Simulation summary

With RPBE, we obtain for a sheet of PtZrTiS6 (+1.5% biaxial strain in its plane) an ionization potential of 6.20 eV. With GGA-PBE, we obtain for a sheet of SnO (+0.8% biaxial strain in its plane) an ionization potential of 5.41 eV. With GGA-PBEsol, we obtain for an ultrathin sheet of ordered W0.5Mo0.5S2 (+1.5% in-plane uniaxial strain perpendicular to the shortest lattice vector) an ionization potential of 5.85 eV. With HSE06 hybrid DFT, we obtain for an ultrathin sheet of gallium mononitride an ionization potential of 6.09 eV. Calculations on a sheet of SnGePCl with HSE03 yield an ionization potential of 5.68 eV. Calculations on an ultrathin sheet of HfPtS4 (+1% in-plane biaxial strain) with HSE03 yield an ionization potential of 6.47 eV. With r2SCAN meta-GGA, we obtain for an ultrathin sheet of HfSTe (+0.5% in-plane biaxial strain) an ionization potential of 4.94 eV. Calculations on a sheet of ZrNBr (on the lattice of ZrNCl) with HSE06@PBE yield an ionization potential of 6.84 eV.